Calculated properties

Crystal; Space group; Case; Functional; Remark; Result
Pb2TiTaO6; P4/mmm; -1% uniaxial strain along [100]; TPSS; doubtful; magnetic moment 0.07 μB per atom
trigonal In3GaTeSe3; P3m1; -; PBE+D3(BJ); -; min. optical phonon freq. at Γ (imag. as negative) 13.15 cm-1